CsPrMo$_2$O$_8$ in Pccm, no. 49 / r2SCAN / heat of formation -2.61 eV atom⁻¹
RbLiSiF$_6$ in P312, no. 149 / r2SCAN / m* of holes parallel to the (001) plane 35 m₀ / hole effective mass along c 42 m₀
MgAg$_2$Zn$_{10}$ in Fmmm, no. 69 / r2SCAN / modulus of rigidity (G) 24.3 GPa / Young modulus 66.5 GPa / Poisson's ratio ν 0.37 / crystal density 7.23 g cm⁻³ / incompressibility K 84.9 GPa / universal elastic anisotropy index 2.7
C$_{28}$H$_{18}$N$_4$O$_2$ in P$\bar{1}$, no. 2 / r2SCAN+rVV10 / average Bader volume of C 10.2 Å3 / average Bader volume of H 6.3 Å3 / average Bader volume of O 14.3 Å3 / average Bader volume of N 22.3 Å3
CaNiMnO(PO4)2 in Pnma / r2SCAN+U / ΔE$_{hull}$ 22 meV atom⁻¹ / crystal density 3.69 g cm⁻³
Rb$_3$Sr$_2$NpTe$_6$ in C2/m, no. 12 / HSE06 / theoretical E$_{gap}$ 0.57 eV
Ba3CrSb2O9 in P-3m1 / r2SCAN+U / Sb quadrupolar coupling magnitude 17.4 MHz / max. NQR freq. (Sb) 5.22 MHz
Rb$_3$FeF$_6$ in Fm$\bar{3}$m, no. 225 / r2SCAN+U / V$_{zz}$(Fe) 0.00 ×10²¹ V/m² / V$_{zz}$(F) 4.81 ×10²¹ V/m² / asymmetry parameter η of the F EFG tensor 0.00